Simulation summary

Q: What does DFT-PBEsol give for Co2 Sn3 (P-4c2) (+2% biaxial strain in the (001) plane)?
A: The density of states N(E) averaged over approximately EF ± 0.4 eV is 0.728 states/eV per atom, the spin polarisation near the Fermi level is -11.81 %, the maximum local spin moment is 0.577 μB and the average in-plane stress (tensile positive) is 4.055 GPa.

Task: estimate the PET-OMAD-S+D3(BJ) (machine-learned potential) result for MgCd3Zn2S6 (P3m1).
Answer: Hill shear modulus 18.66 GPa, E_Hill 51.27 GPa, C11 90.49 GPa, C12 54.79 GPa, C13 51.08 GPa and C33 116.7 GPa